## OH-terminated α-cristobalite SiO$_{2}$(101) bearing 4.9 single Si–OH groups per square nanometer, Hf atom (in C6H19HfN4; bonded to 3 N, and to 2 O of the surface) of the adsorbed product of the step O-Hf(NEtMe)3* + N2H4 → O-Hf(NEtMe)2(NHNH2)* + HNEtMe (earlier: Hf(NEtMe)4 binds at O-H and loses NEtMe as HNEtMe), coverage 0.61 × 10¹⁴ cm⁻²
r²SCAN ΔSCF on r²SCAN+rVV10 geometries results
remark: its lab check passed, but had no case like this; its calibration, in a metal, may not carry over; the product may have lower forms; less sure for a transition metal in a compound
core-level Hf 4f7/2 binding energy (from the vacuum level of the adsorbate-free surface, calibrated to one measured line): 21.16 eV

## amorphous InGaZnO$_{4}$ with a low mass density of 5.24 g cm⁻³, O atom (bonded to 2 In and 1 Zn; 3.18 Å from the defect) at interstitial H (charge -1; as H on metal; nearest metals Zn at 1.6 Å, Zn at 2.6 Å, Ga at 2.7 Å, Zn at 3.1 Å and In at 3.1 Å)
LAK on r²SCAN geometries results
remark: such values missed their lab check; a learned potential made the glass; usually not the lowest form at this charge
quadrupole coupling C_Q of ¹⁷O: -4.45 MHz